Computed values

- WCr3 (space group Cmcm): DFT (r2SCAN) formation energy 0.14 eV per atom
- cubic Ra2SrRuO6 (space group Fm-3m, cubic): DFT (r2SCAN) field gradient Vzz (Ru) -6.50 ×10²¹ V/m², field gradient's asymmetry (Ru) 0.00, quadrupole coupling size (Ru) 72.4 MHz, highest NQR line (Ru) 21.7 MHz, field gradient Vzz (O) 3.42 ×10²¹ V/m², field gradient's asymmetry (O) 0.58
- Ba4Mn3CmO12 (space group C2/m): r²SCAN+U nearest neighbours (Mn–O) 1.86 Å, nearest neighbours (Cm–O) 2.11 Å, nearest neighbours (Ba–O) 2.78 Å
- tetragonal Ti3NbIn2 (space group P4/mmm, tetragonal): DFT (r2SCAN) permittivity at 633 nm (ε1) 2.5, permittivity at 633 nm (ε2) 22
- cubic RhSbF6 (space group Fm-3m, cubic): r²SCAN+SOC r2SCAN gap with the coupling 1.79 eV
- trigonal AgMnRhCl6 (space group P-31c, trigonal): r²SCAN+U electron density of states mass 7.4 m_e, effective density of conduction states at 300 K 5e+20 per cm³, distance to the next conduction band of its spin 0.01 eV, hole mass 2.6 m_e, hole density of states mass 4.2 m_e, effective density of valence states at 300 K 2.2e+20 per cm³
- CoInTeO6 (space group P312): r²SCAN+U electron density of states mass 0.33 m_e, effective density of conduction states at 300 K 4.9e+18 per cm³, distance to the next conduction band 0.93 eV, hole mass 3.2 m_e, hole density of states mass 5.3 m_e, effective density of valence states at 300 K 3.1e+20 per cm³
- hexagonal Hf6AuAl2 (space group P-62m, hexagonal): DFT (r2SCAN) nearest neighbours (Hf–Au) 2.75 Å, nearest neighbours (Hf–Al) 2.91 Å